According to LAK on r2SCAN geometries, an O atom (bonded to 1 In, 1 Ga and 1 Zn; 3.09 Å from the defect) at interstitial H (charge +1; as a hydroxyl; nearest metals In at 2.4 Å, In at 2.7 Å, Zn at 2.8 Å, Ga at 2.8 Å and In at 2.9 Å) in amorphous InGaZnO$_{4}$ (a-InGaZnO$_{4}$) (remark: such values missed their lab check; a learned potential made the glass) has a ¹⁷O quadrupolar coupling constant C_Q of 4.78 MHz.